AlHf (Cmcm), Al-rich by 0.2 at.% | r²SCAN + dilute-defect thermodynamics (remark: this method missed its lab check on diffusion in compounds; a lower path may exist) | apparent c-axis diffusion activation energy at 300 °C, Al antisite–vacancy complex mechanism, formation plus migration: 3.92 eV | Q2V,eff (∥ c, 300 °C), E_f,2V + Em,2V: 5.65 eV
MoAl₅ (R3̄c), Mo-rich by 0.2 at.% | r²SCAN + dilute-defect thermodynamics (remark: this method missed its lab check on diffusion in compounds; uses lower magnetic states in which it wasn't relaxed) | apparent c-axis diffusion activation energy at 300 °C, Al antisite–vacancy complex mechanism, formation plus migration: 10.93 eV
Al₃Os₂ (I4/mmm), Os-rich by 0.2 at.% | r²SCAN + dilute-defect thermodynamics (remark: this method missed its lab check on diffusion in compounds; a lower path may exist; uses lower magnetic states in which it wasn't relaxed) | apparent c-axis diffusion activation energy at 300 °C, Al antisite–vacancy complex mechanism, formation plus migration: 8.00 eV | apparent c-axis diffusion activation energy at 300 °C, Os antisite–vacancy complex mechanism, formation plus migration: 4.65 eV | Q2V,eff (∥ c, 300 °C), E_f,2V + Em,2V: 7.46 eV | Q_eff (Al interstitial, ∥ c, 300 °C), formation plus migration: 7.87 eV | Q_eff (Os interstitial, ∥ c, 300 °C), formation plus migration: 6.89 eV